Computed values

When tetragonal strontium niobium oxide Sr₂NbO₄ [I4/mmm] is calculated with HSE, the lowest zone-centre optic mode frequency (negative when imaginary) is 92.92 cm⁻¹. When orthorhombic intermetallic Pd₄Ag₅ [Immm] (+1.5% biaxial strain in the (100) plane) is calculated with GGA-PBEsol, the DOS within ~0.2 eV of E_F is 0.485 states/eV per atom, the E_strained − E_unstrained is 5.367 meV atom⁻¹ and the average in-plane stress (σ_xx + σ_yy)/2 (tensile > 0) is 3.501 GPa. When hexagonal dinickel germanide [P-62m] is calculated with HSE (remark: doubtful: it relaxed to a cell whose proportions differ from the given one's by over 8%), the calculated E_g is 0.00 eV. When tetragonal ordered Cs₀.₅K₀.₅HI₂ [I422] is calculated with TPSSh, the calculated E_g is 4.66 eV. When Mn4RhPt [F-43m] is calculated with GGA-PBEsol (remark: not the ground state), the DOS within ~0.2 eV of E_F is 1.510 states/eV per atom, the spin polarization P close to the Fermi level is 39.34 % and the largest local magnetic moment (spin contribution) is 0.929 μ_B. We ran OFR2 on TaCo [P4/mmm] and found that its DOS within ~0.2 eV of E_F is 0.993 states/eV per atom and its mean Fermi velocity ⟨v_F⟩ is 4.354 10⁵ m/s. We ran r²SCAN on trigonal chromium titanium tungsten nitride Cr₂TiW₂N₅ [P3m1] (+1% biaxial strain in the (0001) plane) and found that its DOS within ~0.2 eV of E_F is 0.432 states/eV per atom, its spin polarization P close to the Fermi level is 71.52 % and its largest local magnetic moment (spin contribution) is 1.800 μ_B. We ran vdW-DF-cx on monoclinic VCsAs₂O₇ [C2] (+4.5% biaxial strain in the (010) plane, other dimensions held) and found that its largest local magnetic moment (spin contribution) is 1.822 μ_B. We ran DFT-LDA on tetragonal In₃AgAs₂Te₂ [P-4m2] and found that its heat of formation is -0.20 eV per atom. When cubic rhodium nickel platinum germanide Rh₄Ni₃PtGe₄ [P-43m] is calculated with OFR2, the calculated E_g is 0.00 eV. When rhombohedral strontium tantalum oxide Sr₃Ta₂O₈ [R-3m] is calculated with r²SCAN, the a-axis length is 5.949 Å, the cell parameter along the c axis is 20.13 Å, the density is 6.078 g/cc, the nearest-neighbor distance averaged over all atoms is 1.993 Å, the distance from oxygen to the closest atom in its first coordination shell is 1.838 Å and the longest O bond length in the first coordination shell is 1.859 Å. We ran PET-OMAD-S (machine-learned potential) on rhombohedral potassium rhodium selenide KRhSe₂ [R-3m] (remark: without LO-TO splitting) and found that its ω_max(Γ) is 229 cm⁻¹.